Calculated properties

We ran DFT-r2SCAN on BaMgGa₂Sn₂ (P3̄m1, trigonal) and found that its optical absorption per unit volume of a small spherical particle in water between 400 and 700 nm is 11 μm²/μm³ and its optical absorption per unit volume of a small spherical particle in water between 700 and 1350 nm is 3.3 μm²/μm³.
When Sc₈PtAl₂ (Immm, orthorhombic) is calculated with DFT-r2SCAN, the heat of formation is -0.43 eV atom⁻¹.
When Ba₂CuIn₇ (P4̄m2, tetragonal) is calculated with DFT-r2SCAN, the ρλ along the worst axis is 41.9 ×10⁻¹⁶ Ω m².
We ran DFT-r2SCAN on Ag2AuGa8 (C2/m) and found that its mean atoms-in-molecules (AIM) charge on Ag is -0.20 e, its mean atoms-in-molecules (AIM) charge on Au is -0.91 e and its mean atoms-in-molecules (AIM) charge on Ga is 0.16 e.
We ran r²SCAN+rVV10 on YFe (R3̄m, rhombohedral) and found that its bulk modulus B_0 is 36 GPa.
When Mn₄Co₃Ni (P4/mmm, tetragonal) is calculated with DFT-r2SCAN, the average atomic basin volume of manganese from Bader analysis is 10.7 Å³, the average atomic basin volume of cobalt from Bader analysis is 12.6 Å³ and the average atomic basin volume of nickel from Bader analysis is 13.3 Å³.
When MnFeIr₂ (P4/mmm, tetragonal) is calculated with DFT-r2SCAN, the heat of formation is -0.29 eV atom⁻¹.
When HgTeCl (C2/m, monoclinic) is calculated with r²SCAN+rVV10 shifted to the HSE06 gap, the refractive index at 589 nm at 39° to the c axis is 2.57, the real part of the refractive index at 589 nm with the electric field 45° off the a axis is 3.02 and the refractive index along the b axis at 589 nm is 3.60.
We ran r²SCAN+U on MnV₄O₁₂ (P1, triclinic) and found that its electron band mass is 5.70 m0.
We ran DFT-r2SCAN on Na₃LaEr₂S₆ (C2/m, monoclinic) and found that its electron mass parallel to the b-axis is 0.56 m0, its electron effective mass m_e* at 7° from a is 0.58 m0 and its electron effective mass at 7° from c* is 0.72 m0.
When ZnSnBi₂ (I4̄2d, tetragonal) is calculated with r²SCAN+rVV10 (remark: metallic, and in good metals electrons carry most of the heat), the K/G is 2.20, the speed of sound (longitudinal) is 3.04 km s⁻¹, the sound velocity v_T (shear mode) is 1.62 km s⁻¹, the average sound speed v_avg is 1.81 km s⁻¹, the characteristic Debye temperature Θ is 166 K and the minimum lattice contribution to the thermal conductivity is 0.33 W m-1 K-1.
We ran DFT-r2SCAN on LaRu₄P₃ (P4/mmm, tetragonal) and found that its electronic DOS at the Fermi energy is 0.59 per eV per atom.